monoclinic Cu<sub>2</sub>CdSiO<sub>4</sub> in Pc, monoclinic | DFT-r2SCAN | bulk modulus B<sub>0</sub> 99 GPa